Compound	Space group	System	Functional	Remark	Result
hexagonal GeO2	-	Pd interstitial defect (Pd_i)	r²SCAN	this charge state isn't settled	Bader charge of the Pd atom (defect charge +2) 1.11 e
ferroelectric LiTaO3	R3c, no. 161	Ta-site Pd (Pd_Ta)	r²SCAN	-	Bader charge of the Pd atom (defect charge -5) 0.55 e